Computed values

formula; system; functional; remark; IR int. loss (normalized per cell, height-matched single line) [km/mol]
alpha-cristobalite SiO₂ (101) surface carrying 4.9 × 10¹⁴ single silanols/cm²; loss peak (mostly the O-H stretch of hydrogen-bonded OH bonded to Mo) in the infrared difference spectrum (after less before, reacting groups only, field normal to the surface, 20 cm-1 line width) of the step O-MoCl3(OH)* + H2O → O-MoCl2(OH)2* + HCl (earlier: MoCl5 binds at O-H and loses Cl as HCl, then H2O replaces the grafted group's Cl with OH, releasing HCl), simulation cell of 1.6 nm²; r2SCAN+rVV10; "not checked against measurements; the product may have lower forms"; 170